{"compound": "Hf2 O9 Pb3 Zr1", "space_group": "No. 8", "method": "PBE", "remark": "doubtful: it includes the strain energy of another functional's geometry", "heat of formation [eV/atom]": -2.5}
{"compound": "Sb4 Se3 Te3", "space_group": "No. 6", "system": "isolated sheet, 1-layer slab", "method": "r2SCAN+D4", "remark": "doubtful: it includes the strain energy of another functional's geometry", "heat of formation [eV/atom]": -0.1}
{"compound": "Pd4 S5 Se3", "space_group": "No. 146", "method": "PET-OMat-S (machine-learned potential)", "heat of formation [eV/atom]": -0.2}
{"compound": "Ge1 O10 Sn1 W2", "space_group": "No. 6", "method": "PBE", "heat of formation [eV/atom]": -1.7}
{"compound": "GeSc2SeTe2S", "space_group": "Imm2", "method": "PET-OMAD-S (machine-learned potential)", "heat of formation [eV/atom]": -1.0}
{"compound": "Al2 As1 In2 P3", "space_group": "No. 8", "method": "vdW-DF-cx", "remark": "doubtful: it includes the strain energy of another functional's geometry", "heat of formation [eV/atom]": -0.4}
{"compound": "Mg1 Se4 Zn3", "space_group": "No. 215", "method": "PBE", "heat of formation [eV/atom]": -0.8}
{"compound": "Al1 As5 Ga4", "space_group": "No. 44", "method": "MACE-MPA-0 (machine-learned potential)", "heat of formation [eV/atom]": -0.4}
{"compound": "Ag9 Au1 In2", "space_group": "No. 65", "method": "PET-MAD-S 1.6 (machine-learned potential)", "heat of formation [eV/atom]": 0.0}
{"compound": "Ge1 N2 O1 Si1", "space_group": "No. 9", "method": "optB86b-vdW", "heat of formation [eV/atom]": -1.2}
{"compound": "Cs1 O4 Rb7", "space_group": "No. 215", "method": "MACE-MPA-0 (machine-learned potential)", "heat of formation [eV/atom]": -1.0}
{"compound": "tetragonal silver indium selenide", "method": "r²SCAN", "heat of formation [eV/atom]": -0.5, "experimental value": "formation enthalpy -241.8 kJ/mol"}